Calculated properties

Crystal	Symmetry	Case	Theory	Remark	Result
Li4AlTaO6	Amm2, orthorhombic	biaxially strained by +1.5% in the (100) plane	PET-MAD-S 1.6 (machine-learned potential)	-	atomic volume 10.7 Å³ per atom
ordered KSn0.5Ge0.5Cl3	Pm, monoclinic	biaxially strained by +0.75% in the (100) plane	HSE06@PBE	-	calculated band-gap energy 3.85 eV
KLiSnN2	P-4m2, tetragonal	biaxially strained by +0.5% in the (100) plane	DFT-PBEsol	-	unit cell dimension c 6.249 Å; ρ 3.738 g cm⁻³; mean NN distance 2.245 Å; minimum first-shell distance around Li 2.103 Å; largest Li–ligand distance in the first coordination shell 2.111 Å; perpendicular strain ε⊥ along the (100) normal -0.232 %
MgZnAs2O7	C2	C2 order with 100% unlike pairs	PBE+D4	doubtful: the cell's symmetry or starting geometry may have kept it from a lower structure	calculated band-gap energy 2.63 eV